Simulation summary

Task: estimate the HSE06 (relaxed in HSE06) + transition-state theory with r2SCAN prefactors result for H interstitial in amorphous InGaZnO4 (cooling rate 3 K/ps) (mean across samples) (remark: a learned potential made the glass; the activation energy is too high, to judge by measurements).
Answer: log10 of the defect diffusion coefficient in cm²/s for charge state +1 at 100 °C -17.4 and log10 of the defect diffusion coefficient in cm²/s for charge state +1 at 200 °C -14.0

Q: What does HSE06 (relaxed in HSE06) + transition-state theory with r2SCAN prefactors give for H interstitial in amorphous In-Si-Zn-O (In:Si:Zn = 3:1:2) (model 2 (145 atoms/cell)) (remark: a learned potential made the glass; the activation energy is too high, to judge by measurements on In-Ga-Zn oxides)?
A: The log10 of the defect diffusion coefficient in cm²/s for charge state +1 at 100 °C is -19.2, the log10 of the defect diffusion coefficient in cm²/s for charge state +1 at 200 °C is -15.5, the log10 of the defect diffusion coefficient in cm²/s for charge state +1 at 300 °C is -13.1 and the log10 of the defect diffusion coefficient in cm²/s for charge state +1 at 400 °C is -11.4.